Calculated properties

When Na3YBi2Se6 (#12) is calculated with r2SCAN+rVV10 shifted to the HSE06 gap, the calculated onset energy in excess of the band gap Eg is 0.49 eV, the threshold energy for direct absorption of 10 per micrometer is 2.97 eV, the direct optical absorption coefficient α at λ = 589 nm is 0.00 per μm and the ideal PCE at 0.5 μm absorber thickness (direct transitions only) is 5.8 %.
We ran r2SCAN+U shifted to the HSE06 gap on KCaCrO4 (P21/m) and found that its calculated onset energy in excess of the band gap Eg is 0.25 eV, its threshold energy for direct absorption of 10 per micrometer is 5.06 eV, its direct optical absorption coefficient α at λ = 589 nm is 0.00 per μm and its ideal PCE at 0.5 μm absorber thickness (direct transitions only) is 7.4 %.
We ran r2SCAN+rVV10 shifted to the HSE06 gap on K4Np3S8 (#166) and found that its calculated onset energy in excess of the band gap Eg is 0.08 eV, its threshold energy for direct absorption of 10 per micrometer is 3.58 eV, its direct optical absorption coefficient α at λ = 589 nm is 0.00 per μm and its ideal PCE at 0.5 μm absorber thickness (direct transitions only) is 10.3 %.
We ran r2SCAN shifted to the HSE06 gap on NaMnP (#129) and found that its calculated onset energy in excess of the band gap Eg is 0.46 eV, its threshold energy for direct absorption of 10 per micrometer is 2.54 eV, its direct optical absorption coefficient α at λ = 589 nm is 0.00 per μm and its ideal PCE at 0.5 μm absorber thickness (direct transitions only) is 14.6 %.
When BiMnO3 (C2/c) is calculated with r2SCAN+U shifted to the HSE06 gap, the calculated onset energy in excess of the band gap Eg is 0.07 eV, the threshold energy for direct absorption of 10 per micrometer is 2.28 eV, the direct optical absorption coefficient α at λ = 589 nm is 7.9 per μm and the ideal PCE at 0.5 μm absorber thickness (direct transitions only) is 27.1 %.
When C20H13N3OS (#2) is calculated with r2SCAN+rVV10 shifted to the HSE06 gap, the calculated onset energy in excess of the band gap Eg is 0.03 eV, the threshold energy for direct absorption of 10 per micrometer is 2.31 eV, the direct optical absorption coefficient α at λ = 589 nm is 0.00 per μm and the ideal PCE at 0.5 μm absorber thickness (direct transitions only) is 11.0 %.
We ran r2SCAN+rVV10 shifted to the HSE06 gap on PbPdCl4 (#119) and found that its calculated onset energy in excess of the band gap Eg is 0.74 eV, its threshold energy for direct absorption of 10 per micrometer is 4.42 eV, its direct optical absorption coefficient α at λ = 589 nm is 0.00 per μm and its ideal PCE at 0.5 μm absorber thickness (direct transitions only) is 2.1 %.
We ran r2SCAN+rVV10 shifted to the HSE06 gap on CsGd2Ag3Se5 (#63) and found that its calculated onset energy in excess of the band gap Eg is 0.21 eV, its threshold energy for direct absorption of 10 per micrometer is 2.85 eV, its direct optical absorption coefficient α at λ = 589 nm is 0.00 per μm and its ideal PCE at 0.5 μm absorber thickness (direct transitions only) is 16.4 %.